Compound  System  Method  Remark  Orders of magnitude by which uptake on Ru(0001) is faster than on Si3N4 at 150 °C  Orders of magnitude by which uptake on Ru(0001) is faster than on Si3N4 at 250 °C  Orders of magnitude by which uptake on Ru(0001) is faster than on Si3N4 at 350 °C
bare Ru(0001) versus amorphous Si3N4 with 4.3 NH2 and 4.3 NH per nm²  initial uptake of bis(ethylcyclopentadienyl)ruthenium after the inhibitor 1-hexyne (100 Pa; a full layer wherever it stays), precursor at 10 Pa  transition-state theory on optB88-vdW//r2SCAN+rVV10 (no better than guessing on published processes)  r2SCAN+rVV10 missed its lab check on sticking probabilities; first steps on ideal surfaces, not a film's selectivity; one patch of a glass that a learned potential made; the slab has a lower form; this approach missed its lab check on selectivity; uptake on Ru(0001) is rough; uptake on Si3N4 is rough  -37.3  -30.2  -25.3